Calculations on the reaction O-WF5* + HCOOH → O-WF4(O2CH)* + HF (co-reactant's ligand exchange; following O-H* + WF6 → O-WF5* + HF; the grafted W is bonded to one O of the surface) on α-cristobalite SiO2(101) with 4.9 single silanols per nm² (1.63 nm² cell) with r2SCAN+rVV10 (remark: this method missed its lab check on barriers; a higher saddle may lie on the way) yield an intrinsic activation energy (adsorbed state to transition state) of 1.06 eV, a transition state energy ETS referenced to the non-interacting reactants of 0.22 eV, a reverse energy barrier from the product state before desorption of 0.40 eV and an overall barrier height including desorption, max(Ej − Ei) over all states i and later states j of 1.24 eV.